First-principles data

PbBiSbO6 in P312 | PBEsol | bulk modulus: 93 GPa
Mg6SSe5 in C2/m | GAM | bulk modulus: 55 GPa
CaLaCo4As4 (calcium lanthanum cobalt arsenide) in P4/mmm | r2SCAN (remark: doubtful) | bulk modulus: 96 GPa
ordered Cd0.2Mg0.8O in I-4 | MACE-MPA-0 (machine-learned potential) | bulk modulus: 98 GPa
Hf-W-Ga compound Hf2WGa3 in R-3m | MACE-MPA-0 (machine-learned potential) | bulk modulus: 185 GPa
Cu2HfSe3 in C2/m | PBEsol | bulk modulus: 56 GPa
Pt7AlGe2 (platinum aluminum germanide) in I4/mmm | PBEsol | bulk modulus: 220 GPa
Mo-Cr-Rh compound MoCr3Rh4 in I4/mmm | SevenNet-l3i5 (machine-learned potential) (remark: not the ground state) | bulk modulus: 235 GPa
Cs4Co2SeS3F2 in Cm | PBEsol | bulk modulus: 55 GPa
Be2SnSiP4 in I-4 | PET-OMat-S+D3(BJ) (machine-learned potential) | bulk modulus: 84 GPa
MoW4Al in C2/m | PBEsol | bulk modulus: 264 GPa
AuAsO3 in C2/m | SevenNet-l3i5 (machine-learned potential) | bulk modulus: 100 GPa
Sr3Cu2O5 (strontium copper oxide) in Immm | PBEsol | bulk modulus: 113 GPa
NiAuSn2 in Pmmn | SevenNet-l3i5 (machine-learned potential) | bulk modulus: 82 GPa
Au-Ag-In compound AuAgIn4 in P4/mmm | PBEsol | bulk modulus: 62 GPa
Cu3AgHg2Sn2Te8 in C2 | PET-MAD-S 1.6 (machine-learned potential) | bulk modulus: 46 GPa
ScPd4As2 in P42/mnm | PBEsol | bulk modulus: 153 GPa
Sr3Zn3Si2Ge in R32 | HSE06 | bulk modulus: 50 GPa
barium zincate in P3121 | r2SCAN | bulk modulus: 93 GPa
Ru-Pt-Ga compound Ru2PtGa3 in P4/mmm | PET-OMAD-S (machine-learned potential) | bulk modulus: 196 GPa
KTlS (potassium thallium sulfide) in P21/m | SevenNet-0 (machine-learned potential) | bulk modulus: 12 GPa
ordered BaSe0.75Te0.25 in I4/mmm | r2SCAN | bulk modulus: 36 GPa
Pt2ZnGa2 in P4/mbm | PET-OMat-S (machine-learned potential) | bulk modulus: 133 GPa
Hf4Fe2PdPtSb4 in I-4 | r2SCAN | bulk modulus: 148 GPa